[HSE06] monoclinic ZrO2 (space group P21/c), Y on Zr's site next to a vacancy of O, charge 0, spin 1/2, on the O site with 3 Zr at a mean 2.09 Å, about C1 symmetry, nucleus: Zr with 7 O at 2.06 to 2.27 Å, 3.4 Å from the atom with the most spin (remark: hardly checked against measurements for such a metal; the orbital term is left out, and may be large; the isotropic part lacks core polarization): ⁹¹Zr anisotropic hyperfine coupling constant b (A∥ = a + 2b) = -0.43 MHz